With Boltzmann equation in PET-MAD, on a structure that the potential relaxed and DFT didn't, we obtain for cubic NbSnBaRbO6 [F-43m] (temperature: 300) a MLIP-BTE ⟨κ_lat⟩ at 300 K of 9.73 W/m·K, a BTE-calculated κ_latt in the direction of easiest heat flow at 300 K (ML interatomic potential) of 9.73 W/m·K, a lowest principal lattice thermal conductivity (LTC) at 300 K from a phonon BTE calculation with a machine learning potential (MLP) of 9.73 W/m·K, a κph anisotropy ratio (max/min, 300 K, MLFF + BTE) of 1.00, a directionally averaged lattice thermal conductivity κL of the isotopically pure crystal at 300 K from the phonon BTE with an ML potential of 9.85 W/m·K and a mode-averaged relative phonon linewidth ⟨Γ/ω⟩ (MLFF + BTE, 300 K) of 1.60 %.

With Boltzmann equation in PET-MAD, on a structure that the potential relaxed and DFT didn't, we obtain for rhombohedral CdPb7Cs8O12 [R3] (temperature: 300) a MLIP-BTE ⟨κ_lat⟩ at 300 K of 0.61 W/m·K, a BTE-calculated κ_latt in the direction of easiest heat flow at 300 K (ML interatomic potential) of 0.62 W/m·K, a lowest principal lattice thermal conductivity (LTC) at 300 K from a phonon BTE calculation with a machine learning potential (MLP) of 0.60 W/m·K, a κph anisotropy ratio (max/min, 300 K, MLFF + BTE) of 1.03, a directionally averaged lattice thermal conductivity κL of the isotopically pure crystal at 300 K from the phonon BTE with an ML potential of 0.61 W/m·K and a mode-averaged relative phonon linewidth ⟨Γ/ω⟩ (MLFF + BTE, 300 K) of 7.71 %.